Computed values

crystal	system	method	remark	weight of the assigned motion in the band [%]
alpha-cristobalite SiO2 (101) surface carrying 4.9 × 10¹⁴ single silanols/cm²	band of the bend of OH bonded to Al (the higher in wavenumber of 2 such; one mode per cell) at the reacting site before the step Al-O-H* + Hf(NMe2)4 → Al-O-Hf(NMe2)3* + HNMe2 (earlier: AlMe3 monomer binds at O-H and loses Me as CH4, then H2O replaces the grafted group's Me with OH, releasing CH4 (twice)), in-plane cell area of 1.6 nm²	r²SCAN+rVV10	less sure, as it couples to atoms that were held	60